First-principles data

crystal  case  functional  remark  ¹⁷O quadrupole coupling C_Q (eQV_zz/h) [MHz]
glassy InGaZnO4  O atom (bonded to 1 In, 1 Ga and 2 Zn; 2.98 Å from the defect) at an O vacancy holding one H (charge +1; as H on metal; the missing O was bonded to 1 In and 3 Zn; nearest metals Zn at 1.8 Å, Zn at 2.0 Å, In at 2.2 Å, Zn at 2.6 Å and Ga at 3.3 Å)  HSE06 on r2SCAN geometries  such values missed their lab check; a learned potential made the glass  3.57